- Cu2HfZn (Fm-3m), (110)-oriented surface: r2SCAN work function 4.27 eV
- AlHf3 (P6_3/mmc), (30-31)-oriented surface: r2SCAN work function 3.81 eV
- Cr3Si-type Mo3Sn, (110)-oriented surface: r2SCAN work function 4.52 eV
- Co4GeMn3 (I4/mmm), (100)-oriented surface: r2SCAN work function 4.45 eV